* SnS-structured monolayer GeSe, subjected to +4% biaxial strain, after structural optimization of a polar input geometry: LDA (remark: not checked against measurements) lattice parameter (armchair) 4.187 angstrom, lattice parameter (zigzag) 4.069 angstrom, thickness between the outermost atomic planes 2.53 angstrom, in-plane polar displacement of the cations along the armchair (AC) direction 0.364 angstrom, in-plane polarization P_2D 328 pC/m, effective charge per metal atom averaged over the polar displacement 4.8 e
* gas-phase reaction Ru(C6H6)(dmbd) → Ru(C6H6) + dmbd, dmbd: 2,3-dimethylbutadiene: PBE0-D3(BJ) (remark: not checked against measurements) bond dissociation enthalpy, ΔH_298 347.3 kJ mol⁻¹, ΔrS(298 K, 1 bar) 196 J/(mol K)
* lanthanum-doped wurtzite Al0.83Sc0.17N (16.7% of cation sites), cell relaxed to zero stress, single Al32Sc8La8N48 SQS, lowest-energy polarization inversion path found with no imposed uniformity, 48 f.u.: r2SCAN+rVV10 (remark: not checked against measurements; the path passes a structure below both polar states) barrier height for polarization switching 16.3 meV per formula unit
* hydrogen-passivated (2×1) reconstruction of the silicon (001) surface, outside the reaction site, reaction B2H6(g) → BH3* + BH3(g) (dissociative adsorption; one BH3 stays on the Ga atom) at the two atoms of one dimer (bare Si and bare Ga), 2.36 nm² slab cell: r2SCAN+rVV10 (remark: this method missed its lab check on barriers; the products lie above the transition state; the saddle covers only part of the step) Ea (relative to the adsorbed state) 0.34 eV, transition-state energy relative to the separated reactants -0.03 eV, maximum uphill energy along the full pathway through desorption, from any state to any later one 0.75 eV
* gaseous HfCpBr3, name: tribromo(cyclopentadienyl)hafnium: binary-encounter-Bethe (BEB) theory on Hartree-Fock orbitals with an ωB97M-V threshold (remark: not checked against measurements; Hartree-Fock's electronic state may differ from DFT's) peak value of the total electron ionisation cross-section Q_ion 25.2 Å², electron energy at the ionization cross section maximum 68 eV
* amorphous In-Ga-Zn oxide (In:Ga:Zn = 5:1:6), In atom (bonded to 5 O; 3.27 Å from the defect) at interstitial H (charge -1; as H on metal; nearest metals Zn at 1.6 Å, In at 2.0 Å, Zn at 3.0 Å, Ga at 3.1 Å and Zn at 3.2 Å): r2SCAN (remark: such values missed their lab check, which had only other elements; a learned potential made the glass; usually not the lowest form at this charge) C_Q(¹¹⁵In) 344 MHz, asymmetry parameter η of the electric field gradient tensor 0.72
* V_Si defect near SiO2-covered Si(001) (model 3), 4.8 Å on the Si side of interface 2, site bonded to 4 Si atoms: r2SCAN (remark: one site in one model; shallow levels aren't counted; a nearby site is lower; a lower state of another sort isn't counted; the defect moves or rebonds away from this site) q(EF = E_VBM), Si 0.00 e, q at EF = E_CBM of Si -1 e
* Si(100)-(2×1):H with one H per dimer atom, GeH4 adsorbed, 1.18 nm² slab cell, gas phase at 10 Pa: transition-state theory on optB88-vdW//r2SCAN+rVV10 (remark: not checked against measurements) log10 of the equilibrium fractional coverage by the intact molecule at 250 °C, ignoring reactions -8.2
* Nb4KO6 (space group P4/mmm, #123), geometry optimized at the r²SCAN level: PBEsol Sharvin conductance per unit area through the (001) plane 0.371 ×10¹⁵ S/m², Sharvin conductance per unit area through the (100) plane 0.415 ×10¹⁵ S/m², Sharvin conductance per unit area through the (110) plane 0.363 ×10¹⁵ S/m², Sharvin conductance per unit area through the (101) plane 0.438 ×10¹⁵ S/m², Sharvin conductance per unit area through the (111) plane 0.396 ×10¹⁵ S/m²
* AlH2(CH3CH(CH3)O) surface species on Al-terminated Al3Ti(110): rev-vdW-DF2 ΔE_ZPE,ads 0.04 eV, net Bader charge of the adsorbate -1.00 e, work function change upon adsorption at one adsorbate per 1.4 nm² -0.23 eV, wavenumber of the stiffest harmonic adsorbate mode 3019 cm^-1
* pristine TiN(100), surface Ti atom (bonded to 5 N, and to O of the adsorbate; 0.1 Å below the adsorbate-free surface's top heavy atom; one of 2 alike) beside reacted hexafluoroacetylacetone (enol) (split into C5H2F5O2 (on Ti) and F (on Ti)), adsorbate coverage of 0.86 per nm²: RPBE ΔSCF on r2SCAN+rVV10 geometries (remark: its lab check passed, but had no case like this; its calibration, in a metal, may not carry over; other products may be lower) Ti 2p3/2 binding energy (referenced to the Fermi level, calibrated to one measured line) 454.90 eV
* copper (Cu) (space group Fm-3m, #225), pair of hydrogen and oxygen interstitials, 108-atom host supercell, solutes separated by 5.08 Å, no host atom adjacent to both, 6 copper atoms around H and 6 around O: PBEsol on rescaled r2SCAN geometries (remark: not checked against measurements) E_bind (> 0 attractive, < 0 repulsive) -0.005 eV